First-principles data

crystal, case, functional, remark, d(Rh–P) at the transition state for the bond being cleaved [Å], "imaginary frequency of the transition state (magnitude, rigid slab) [cm^-1]", q_Bader(ads) at the TS [e], ΔE_ZPE‡ for the forward reaction [eV]
breakdown of RhCl(PF₃)₂* into RhCl(PF₃)* and PF₃* on an Rh(111) surface carrying a preadsorbed H layer of 12.7 atoms per nm², supercell area of 1.57 nm², rev-vdW-DF2, "the barrier may be too high, as the path starts above the reactants' lowest state", 2.50, 35, -0.26, -0.02